Simulation summary

Q: What does r2SCAN meta-GGA give for NaAlH4 [I41/a]?
A: The dominant Raman peak position (1500–3000 cm⁻¹ window) is 1810 cm-1, the differential Raman cross-section per unit volume of the most intense peak between 1500 and 3000 cm⁻¹ is 688.5 10⁻⁹ per cm and steradian, the Raman efficiency summed over all non-longitudinal modes between 1500 and 3000 cm⁻¹ is 875.6 10⁻⁹ per cm and steradian and the Raman area ratio A_peak/A_total (strongest peak within 1500–3000 cm⁻¹ over full spectrum) is 54 %.

Task: estimate the r2SCAN meta-GGA result for SrMg2In [Cmcm].
Answer: net magnetic moment μ 0.00 Bohr magnetons per atom

Task: estimate the r2SCAN meta-GGA result for Ti6MoGe [I4/mmm].
Answer: calculated density 5.76 g cm⁻³, atomization energy per atom 4.89 eV atom⁻¹ and electronic DOS g(EF) 0.743 per eV per atom

Q: What does DFT (PBEsol) give for LaCuAl4Ge2 [P4/mmm]?
A: The net magnetic moment μ is 0.00 Bohr magnetons per atom.

Task: estimate the a model fitted to full electron-phonon transport (PBEsol, on bands fitted to HSE06's) result for RbSmSe2 [R-3m] (carriers: both).
Answer: highest direction-averaged electron power factor (PF), modelled by a fit to full matrix elements 8.8 μW/(cm K²) and maximum p-type power factor (direction-averaged, from a model fitted to full matrix elements) 5.2 μW/(cm K²)

Q: What does DFT (PBEsol) give for BaSb3Te4 [Pm-3m] (wavelength: 633, thickness: 10)?
A: The lowest plasma energy Ep over electric-field directions is 7.95 eV, the middle principal plasma frequency normalised by the highest is 1, the width of the transparency window above the lowest plasmon is 0.00 eV, the reflectivity R(λ = 633 nm) is 82 %, the Q_LSP (−ε′/ε″) at 633 nm is 2.21 and the lightness in CIE L*a*b* colour space is 91.

Task: estimate the the Bethe-Salpeter equation (on r2SCAN's bands) result for Sb2O3 (diantimony trioxide) [Pmn2_1].
Answer: Bethe-Salpeter binding energy Eb of the first singlet exciton 0.411 eV, energy separation from S1 to the first bright excitonic state 1 meV, total oscillator strength density of the lowest-lying bright exciton 3.21 per nm³, f_osc (first bright exciton, optimal polarization) 9.6 per nm³ and singlet–triplet energy gap ΔEST 382.1 meV

Task: estimate the isotropic Eliashberg theory in PBEsol result for Ti5Al2C2N [R-3m].
Answer: isotropic Eliashberg Tc 0.0 K

Task: estimate the r2SCAN, initial state alone result for LaRh [Cmcm] (element: Rh).
Answer: average rhodium 3d5/2 XPS binding energy (initial-state estimate) 305.94 eV and largest initial-state Rh 3d5/2 core-level shift between any two sites 0.00 eV

Task: estimate the an optimally tuned hybrid result for CrO3 (chromium(VI) oxide) [Ama2].
Answer: theoretical band-gap energy 3.82 eV
Experimentally, it has a band gap of 2.0 eV.

Q: What does r2SCAN meta-GGA give for ZrTi3As2 [I4mm]?
A: The ρph(300 K) along the best-conducting direction (r2SCAN) is 25.38 uOhm cm, the ratio of the largest to the smallest principal resistivity calculated with r2SCAN is 5.2, the ρph(77 K) from Ziman's formula with r2SCAN is 4.16 uOhm cm, the phonon-limited (1/ρ)(dρ/dT) at T = 300 K from r2SCAN is 0.383 % per K, the Drude relaxation time at 300 K (r2SCAN) is 12.9 fs and the unscreened plasma frequency ωp from the r²SCAN functional is 3.31 eV.

Task: estimate the r2SCAN+D4 result for Ag2CO3 [P21/m].
Answer: electron effective mass for density of states calculations 0.90 m0, closest approach in energy of the next band to the lowest conduction band in the vicinity of the CBM 1.64 eV, lightest principal electron mass 0.40 m0, electron effective mass in the heaviest direction 1.83 m0, splitting between the lowest and next conduction bands at the conduction band minimum 1.97 eV and hole DOS mass 2.81 m0